Crystal	System	Functional	Remark	Result
amorphous SiO2 with 1.4 free OH per nm²	etch step (*O)3Si(OH) + H2O(g) → (*O)2Si(OH)2 + *OH (H2O breaking the Si-O back bond), at the Si that starts bonded to O at 1.62, O at 1.64, O at 1.64 and O at 1.66 Å, whose 1.66 Å bond breaks, 1.45 nm² cell	RPBE//r2SCAN+rVV10	r2SCAN+rVV10 missed its lab check on barriers; a higher saddle may lie on the way; one patch of a glass that a learned potential made; one site of one small amorphous model; other bonds change too; the surface is metastable, as it has a lower form	activation barrier (from the adsorbed state) 1.37 eV; transition-state energy (relative to the separated reactants) 0.90 eV; reverse barrier 2.14 eV; overall barrier (largest rise from any state to a later one) 1.37 eV
TS for the homogeneous vapor-phase exchange of ligands that converts SiH(CH3)3 and Zn(C2H5)2 into Si(CH2CH3)(CH3)3 and ZnH(C2H5)	on the singlet potential energy surface	ωB97X-D3(BJ)	-	Zn-H distance (forming bond) 1.64 Å; Zn-H Mayer bond order (forming bond) 0.59
initially bare bixbyite-type In2O3(111) after O → 2 F exchange at 6.8 O sites per nm²	1.78 nm^2 surface supercell	RPBE//r2SCAN+rVV10	a rebuilt layer, which a real surface needn't reach	shift of the vacuum level from the unmodified surface (against the potential deep in the slab) 0.85 eV
(001)-(2×1) surface of Si, clean away from the reaction site	reaction SnH2* → SnH* + H* (decomposition of an adsorbed fragment; the group's H moves to a surface Si atom that is two bonds from its site) bridging the two atoms of one dimer (Si and Si), periodic surface cell, 2.36 nm²	transition-state theory on rev-vdW-DF2//r2SCAN+rVV10	r2SCAN+rVV10 missed its lab check on barriers; the path was followed in a higher electronic state	log10 of the rate constant of crossing the barrier in s⁻¹ (400 °C) 9.8; log10 of the rate constant of crossing the barrier in s⁻¹ (600 °C) 10.5; log10 of the rate constant of crossing the barrier in s⁻¹ (800 °C) 10.9; log10 of the rate constant of crossing the barrier in s⁻¹ (1000 °C) 11.2
CHCHCHC* fragmentation step giving CHCHC* + CH* on an Ru(10-11) slab	-	r2SCAN+rVV10//rev-vdW-DF2	the same calculation in rev-vdW-DF2 missed its lab check	activation barrier from the adsorbed reactant 0.78 eV
Mo (110), bare	Mo(CO)6 adsorbed on a full inhibitor layer of ethanol (bound by EtOH → C2H5O* + ½ H2; 5.9 per nm²), less one molecule per cell,, simulation cell cross-section 1.54 nm²	rev-vdW-DF2//r2SCAN+rVV10	not checked against measurements; the adsorbed molecule has taken so much charge that it has all but reacted; the inhibitors move aside, over an unknown barrier; the reference layer relaxed to a lower form	molecular adsorption energy (negative if bound) -2.96 eV
reaction ScCl2(SH)⁺(g) → ScCl2(g) + SH⁺(g)	-	ωB97M-V//ωB97X-D3(BJ)	not checked against measurements	dissociation energy at 0 K 4.63 eV
borophosphosilicate glass with three B and two P to 14 Si (modelled as Si28B6P4O75)	one CH4 molecule, at one cell's bottleneck, in a ring of 7 Si, 1 B, 3 P and 11 O atoms, centred 2.22 Å from the nearest atom of the undisturbed glass, closest contact H to O 2.15 Å	rev-vdW-DF2 on r2SCAN+rVV10 geometries	not checked against measurements; the glass is a bond-switching model	barrier to permeation (highest point of the easiest path through the glass, relative to the free gas) 1.00 eV; barrier to diffusion (highest point of the easiest path through the glass, relative to the lowest site) 1.25 eV